Task: estimate the HSE06+D3 result for TiIBr (R3m) (remark: the magnetic order is undecided).
Answer: largest site-resolved magnetic moment 1.57 μ_B, magnetisation μ_0M 0.00 T and energetic preference for ferromagnetism over the lowest-lying alternative ordering -31 meV per magnetic atom

Task: estimate the r2SCAN result for CaTa2O4 (Pmm2).
Answer: enthalpy of formation -2.80 eV atom⁻¹

Q: What does r2SCAN give for H in an interstitial position in HfNbB4 (Cmcm)?
A: The H–host binding energy for a single guest atom is -2.16 eV, the excess volume of the cell with one added H atom over the pristine cell is 2.7 Å^3 and the Δμ_tot of the cell upon incorporation of a single H atom is 0.00 μ_B.

Task: estimate the HSE06+D3 result for CaSnTe2 (P4/nmm).
Answer: calculated band-gap energy 0.77 eV

Task: estimate the r²SCANh result for luzonite-type InGa3P4 (P-43m).
Answer: calculated minimum direct band gap 2.14 eV, bandgap calculated with spin–orbit coupling (SOC) 2.10 eV, crystal density 4.34 g cm⁻³ and energy relative to competing phases 26 meV/atom

Q: What does r2SCAN give for V11S21 (R-3)?
A: The crystal density is 3.49 g cm⁻³, the energy of cohesion is 4.60 eV atom⁻¹ and the DOS at the Fermi level is 0.141 per eV per atom.

Task: estimate the r2SCAN result for a (0001) slab of Sc2HgB3 (P-3m1) (slab: large).
Answer: E_ads(O) from r2SCAN 1.61 eV

Task: estimate the r2SCAN result for NaIrO3 (R-3).
Answer: atomic volume 12.5 Å3/atom

Task: estimate the r2SCAN result for a (100) slab of TaFeSn (F-43m).
Answer: vacuum work function 3.56 eV

Task: estimate the r2SCAN result for the (0001) surface of Au2Ti4N3 (P-3m1).
Answer: surface formation energy 0.96 J/m^2

Q: What does r2SCAN give for a (11-1) slab of ScTi5N3 (C2/m)?
A: The vacuum work function is 3.10 eV.

Q: What does r²SCAN+rVV10 give for RbSbO3 (Pnn2)?
A: The shear modulus μ is 55 GPa and the modulus of elasticity is 139 GPa.

Q: What does HSE06 give for CdBe3Se4 (Pna21)?
A: The calculated band-gap energy is 3.72 eV.

Task: estimate the r2SCAN result for BaMg2N2 (P-3m1).
Answer: enthalpy of formation -0.75 eV atom⁻¹

Task: estimate the r2SCAN result for a (001) slab of CdUO4 (P21/c).
Answer: surface formation energy 0.84 J/m^2

Task: estimate the r²SCAN+rVV10 result for Na2CuAs (Cmcm).
Answer: crystal density 3.76 g cm⁻³, energy relative to competing phases -28 meV/atom and energy of cohesion 2.81 eV atom⁻¹